When GaSb, doped with 10^17.8 cm⁻³ Zn, grown at 400 °C with anion share 0.6 and 10^−1 bar of hydrogen, annealed at 400 °C is calculated with HSE (33% exact exchange) defect energies in mass action, the log10 of the holes per cm³ is 17.80, the log10 of the solubility per cm³ is 20.28 and the supersaturation is -0.801 eV. We ran vdW-DF3-opt2 on Bi(IO3)2Cl (P-3, No. 147) and found that its formation energy is -0.61 eV/atom. When alpha-Hg3S2Cl2 (I213) is calculated with r2SCAN+rVV10, the net magnetic moment is 0.00 μB/atom. When Tl2Sr3Pb2F12 (C2/m) (element: F, temperature: 800, vacancies: 0) is calculated with PET-MAD corrected by r2SCAN, by classical dynamics, the log10 of F's tracer diffusion coefficient (or its upper limit) at 800 K in the perfect crystal, in dynamics under a potential corrected by DFT is -5.90 cm²/s and the log ionic conductivity of F (or its upper limit) at 800 K in the perfect crystal is -0.86 log₁₀ of S/cm. We ran PBEsol on GaSb: GaSb with 2 Si added, and 1 Ga and 2 Sb removed, in charge state −2, structure c35194 and found that its energy from the start is -0.30 eV. When NbVO5 (Cm, No. 8) is calculated with r2SCAN+D4, the net magnetic moment is 0.00 μB/atom. We ran r2SCAN meta-GGA on Mg3Ti2O5 (I4/mmm, No. 139) and found that its formation energy is -2.81 eV/atom. When CaPt (Pm-3m, No. 221) is calculated with r2SCAN+rVV10, the density is 9.56 g/cm³, the cohesive energy is 5.05 eV/atom and the states at Fermi level is 0.243 per eV per atom. We ran r2SCAN+rVV10 on Cs2AgSbF6 (R3m, No. 160) and found that its density is 5.22 g/cm³, its energy above competing phases is 131 meV/atom and its cohesive energy is 3.75 eV/atom. When Ca3BN3 (P63/m, No. 176) is calculated with r2SCAN meta-GGA, the density is 2.92 g/cm³, the energy above competing phases is 78 meV/atom and the cohesive energy is 5.02 eV/atom. When the (10-10) facet of Ba2IrGa (P-3m1, No. 164) is calculated with r2SCAN meta-GGA, the surface energy is 0.44 J/m2. We ran HSE06, with the vacuum from r2SCAN+rVV10 on the (100) facet of NbOCl2F (Cmc21, No. 36) and found that its ionisation energy by HSE06 is 9.01 eV and its electron affinity by HSE06 is 6.21 eV.